{"compound": "cubic Y2O3", "space_group": "Ia-3", "system": "hafnium substitutional on yttrium next to an yttrium vacancy defect, in the most stable geometry along its diffusion pathway", "method": "PBEsol", "remark": "a rival form or path lies close; not checked against measurements", "V_rel (q = -2, E_F = VBM) [Å3]": 2.3, "ΔV_rel (q = -2, E_F = E_C) [Å3]": -5.9}
{"compound": "GaN", "system": "fluorine substitutional on nitrogen next to a manganese substitutional on gallium, most stable geometry for each charge state", "method": "HSE06", "remark": "not checked against measurements", "V_rel (q = +1, E_F = VBM) [Å3]": 8.7, "ΔV_rel (q = +1, E_F = E_C) [Å3]": 14.8, "biaxial strain coefficient of the formation energy ((001) plane, tensile strain positive) in charge state +1, Fermi energy at the valence-band maximum [meV/%]": -194, "strain derivative of the defect formation energy for uniaxial stress along [100] (tensile strain positive), charge state +1, E_F at the VBM, minimum over defect orientations [meV/%]": -71, "maximum strain derivative of the defect formation energy over orientations, uniaxial tension along [100], charge state +1, Fermi level at the VBM [meV/%]": -63}
{"compound": "hexagonal GeO2", "system": "interstitial calcium atom, in the most stable geometry along its diffusion pathway", "method": "HSE06", "remark": "not checked against measurements", "V_rel (q = +2, E_F = VBM) [Å3]": 14.8, "ΔV_rel (q = +2, E_F = E_C) [Å3]": 32.7}
{"compound": "alpha-quartz SiO2", "space_group": "P3_221", "system": "boron substitutional on silicon next to a zirconium substitutional on silicon, most stable geometry for each charge state", "method": "HSE06", "remark": "not checked against measurements", "V_rel (q = -1, E_F = VBM) [Å3]": 9.1, "ΔV_rel (q = -1, E_F = E_C) [Å3]": -7.7, "biaxial strain coefficient of the formation energy ((001) plane, tensile strain positive) in charge state -1, Fermi energy at the valence-band maximum [meV/%]": -45, "strain derivative of the defect formation energy for uniaxial stress along [100] (tensile strain positive), charge state -1, E_F at the VBM, minimum over defect orientations [meV/%]": -62, "maximum strain derivative of the defect formation energy over orientations, uniaxial tension along [100], charge state -1, Fermi level at the VBM [meV/%]": 38}
{"compound": "trigonal Ta2N", "space_group": "P-31m", "system": "interstitial boron atom, another low-energy site, B coordinated by 6 Ta and 1 N, host N displaced off its lattice sites, 2.09 Å from the nearest ideal Ta site", "method": "r2SCAN", "remark": "rough, from a coarse k-mesh", "defect relaxation volume [Å3]": 5.8}
{"compound": "ordered Hf0.5Zr0.5O2", "space_group": "Pc", "system": "nitrogen substitutional on oxygen next to an yttrium substitutional on hafnium, ordered phase of the alloy, minimum-energy defect configuration at each q", "method": "DD-r2SCAN", "remark": "not checked against measurements", "V_rel (q = +2, E_F = VBM) [Å3]": 11.7, "ΔV_rel (q = +2, E_F = E_C) [Å3]": 16.0, "biaxial strain coefficient of the formation energy ((001) plane, tensile strain positive) in charge state +2, Fermi energy at the valence-band maximum [meV/%]": -264, "strain coefficient of the formation energy for uniaxial stress along [100], tension positive, charge state q = +2, E_F = VBM [meV/%]": -56}
{"compound": "orthorhombic ZrSi2", "space_group": "Cmcm", "system": "V_Zr–Cl complex, Cl coordinated by 3 Zr and 7 Si, host Si displaced from the lattice sites", "method": "r2SCAN", "remark": "rough, from a coarse k-mesh", "defect relaxation volume [Å3]": 10.4}
{"compound": "TiSi2", "space_group": "Fddd", "system": "interstitial I, most stable site, I takes a site of Si and pushes that atom out, I next to 5 Ti and 10 Si, host Si displaced off the lattice sites", "method": "r2SCAN", "remark": "rough, from a coarse k-mesh", "defect relaxation volume [Å3]": 28.4}
{"compound": "hafnon (HfSiO4)", "system": "interstitial gold atom, in the most stable geometry along its diffusion pathway", "method": "HSE06", "remark": "not checked against measurements", "V_rel (q = +1, E_F = VBM) [Å3]": 14.3, "ΔV_rel (q = +1, E_F = E_C) [Å3]": 18.3}
{"compound": "monoclinic HfO2", "space_group": "P21/c", "system": "C on O's site next to Nb on Hf's site, in its lowest form at each charge", "method": "HSE06", "remark": "not checked against measurements", "V_rel (q = -2, E_F = VBM) [Å3]": 5.6, "ΔV_rel (q = -2, E_F = E_C) [Å3]": 5.5}
{"compound": "TiAlN2", "space_group": "I41/amd", "system": "B trapped at a vacancy of N, B next to 3 Ti and 3 Al", "method": "r2SCAN", "remark": "rough, from a coarse k-mesh", "defect relaxation volume [Å3]": 4.5}
{"compound": "wurtzite AlN", "space_group": "P63mc", "system": "Ca on Al's site next to Ti on Al's site, in its lowest form at each charge", "method": "r2SCAN", "remark": "not checked against measurements", "V_rel (q = +1, E_F = VBM) [Å3]": 14.8, "ΔV_rel (q = +1, E_F = E_C) [Å3]": 21.6, "biaxial strain coefficient of the formation energy ((001) plane, tensile strain positive) in charge state +1, Fermi energy at the valence-band maximum [meV/%]": -257, "strain derivative of the defect formation energy for uniaxial stress along [100] (tensile strain positive), charge state +1, E_F at the VBM, minimum over defect orientations [meV/%]": -107, "maximum strain derivative of the defect formation energy over orientations, uniaxial tension along [100], charge state +1, Fermi level at the VBM [meV/%]": -84}
{"compound": "α-Al2O3", "system": "yttrium substitutional on aluminum next to an aluminum vacancy defect, most stable geometry for each charge state", "method": "DD-r2SCAN", "remark": "not checked against measurements", "V_rel (q = -3, E_F = VBM) [Å3]": 19.8, "ΔV_rel (q = -3, E_F = E_C) [Å3]": -4.3, "biaxial strain coefficient of the formation energy ((001) plane, tensile strain positive) in charge state -3, Fermi energy at the valence-band maximum [meV/%]": -695, "strain derivative of the defect formation energy for uniaxial stress along [100] (tensile strain positive), charge state -3, E_F at the VBM, minimum over defect orientations [meV/%]": -287, "maximum strain derivative of the defect formation energy over orientations, uniaxial tension along [100], charge state -3, Fermi level at the VBM [meV/%]": -179}
{"compound": "ZnO", "system": "copper substitutional on zinc next to a nitrogen substitutional on oxygen, most stable geometry for each charge state", "method": "r2SCAN", "remark": "not checked against measurements", "V_rel (q = -1, E_F = VBM) [Å3]": -0.3, "ΔV_rel (q = -1, E_F = E_C) [Å3]": -2.0, "biaxial strain coefficient of the formation energy ((001) plane, tensile strain positive) in charge state -1, Fermi energy at the valence-band maximum [meV/%]": -18, "strain coefficient of the formation energy for uniaxial stress along [100], tension positive, charge state q = -1, E_F = VBM [meV/%]": -5}
{"compound": "rhombohedral perovskite LaAlO3", "system": "calcium substitutional on lanthanum next to a fluorine substitutional on oxygen, most stable geometry for each charge state", "method": "DD-r2SCAN", "remark": "rough, as the host's stress is far from linear; depends on the cell's size; not checked against measurements", "V_rel (q = +1, E_F = VBM) [Å3]": -1.1, "ΔV_rel (q = +1, E_F = E_C) [Å3]": -2.5}
{"compound": "cubic diamond (C)", "system": "substitutional arsenic atom next to a carbon interstitial, most stable geometry for each charge state", "method": "DD-r2SCAN", "V_rel (q = -1, E_F = VBM) [Å3]": 21.1, "ΔV_rel (q = -1, E_F = E_C) [Å3]": 20.2, "minimum dE_f/dε over defect orientations for biaxial tensile strain in the (001) plane, q = -1, E_F at the VBM [meV/%]": -1348, "largest (most positive) strain derivative of the formation energy among defect orientations, (001) biaxial tension, charge state -1, Fermi level at the valence band maximum [meV/%]": -606, "strain derivative of the defect formation energy for uniaxial stress along [110] (tensile strain positive), charge state -1, E_F at the VBM, minimum over defect orientations [meV/%]": -742, "maximum strain derivative of the defect formation energy over orientations, uniaxial tension along [110], charge state -1, Fermi level at the VBM [meV/%]": -255}